{"compound": "non-crystalline SiO2 with 4.1 surface OH groups per square nanometer", "system": "reaction O-H* + HfCp(NMe2)3 → O-Hf(C5H5)(NMe2)2* + HNMe2 (HfCp(NMe2)3 = (cyclopentadienyl)tris(dimethylamido)hafnium) at a full inhibitor layer of butanoic acid (bound by nPrCOOH + OH* → C4H7O2* + H2O; 3.4 per nm²), less one molecule per cell,, 1.45 nm² surface unit cell, gas-phase pressure of 10 Pa", "method": "transition-state theory on r2SCAN+rVV10", "remark": "not checked against measurements; from a constrained structure, not a true saddle; one patch of a glass that a learned potential made; the slab has a lower form; with estimated vibrations", "log10 A (s⁻¹), reaction from the adsorbed state, 250 °C": 10.2, "decadic logarithm of the rate coefficient in s⁻¹ for reaction out of the adsorbed state at 250 °C": 11.3, "log10 of the reverse rate constant in s⁻¹ at 250 °C": 5.3, "log10 of the probability of reaction per gas-surface collision at 250 °C": 0.0}